DFT results

Crystal & Symmetry & System & Method & Remark & Result & expt. \\
\hline
calcite-type ScBO3 & - & Ge_B, 1 of 8 replaced & DFT-PBEsol & doubtful: it includes the strain energy of another functional's geometry & energy of substitution 4.64 eV & - \\
MoTaS4 & P-6m2, hexagonal & W_Mo, 1 of 4 replaced & vdW-DF-cx & - & average DOS within approximately ±0.4 eV of the Fermi level 0.334 states/eV per atom & - \\
In4Te2SeS & P3m1 & neutral S vacancy, 32-atom cell, from the pure elements & PBE+D3(BJ) & - & E_f 2.67 eV & - \\
NiCo2Ti2Si4 & P3m1, trigonal & (11-20) slab, 3.7 Å thick layer & SevenNet-l3i5 (machine-learned potential) & - & surface energy σ 1.69 J m-2 & - \\
ordered NiS0.5Se0.5 & P-6m2, hexagonal & - & DFT-PBE & - & K0 126 GPa & - \\
bcc In & - & (1 1 1) slab, 10.7 Å thick layer & DFT (LDA) & doubtful: it includes the strain energy of another functional's geometry & surface energy σ 0.52 J m-2 & In (I4/mmm): mean surface energy = 0.63 J/m² (generally measured just below melting point) \\
Ti & - & (0001) surface slab, film thickness ~9 Å & WC & - & E_vac − EF 4.51 eV & - \\
Sn3MgO4 & Cm, monoclinic & two-dimensional structure, 2 layers thick & PBE+D3 & doubtful & E_vac − EF 2.90 eV & - \\